Simulation summary

hafnium dioxide (Pca21), N incorporated on the O sublattice adjacent to Sc incorporated on the Hf sublattice, charge +3, spin 1/2, on the O site with 3 Hf at a mean 2.10 Å, about C1 symmetry, nucleus: Sc with 6 O at 1.96 to 2.27 Å and 1 N at 2.29 Å, part of the defect, 2.29 Å from the atom with the most spin | DD-PBE0 on HSE06 geometries (remark: transition-metal guests' couplings missed their lab check; the electron may be partly the host's own) | ⁴⁵Sc isotropic hfc constant -18.4 MHz | ⁴⁵Sc dipolar hyperfine coupling constant T (A∥ = a_iso + 2T) 3.57 MHz
wurtzite aluminium nitride (P63mc), Li incorporated on the Al sublattice adjacent to Sc incorporated on the Al sublattice, charge -1, spin 1/2, about Cs symmetry, nucleus: Sc with 5 N at 2.03 to 2.78 Å, part of the defect, 2.05 Å from the atom with the most spin | r2SCAN on HSE06 geometries (remark: transition-metal guests' couplings missed their lab check) | ⁴⁵Sc isotropic hfc constant -20.0 MHz | ⁴⁵Sc dipolar hyperfine coupling constant T (A∥ = a_iso + 2T) 4.51 MHz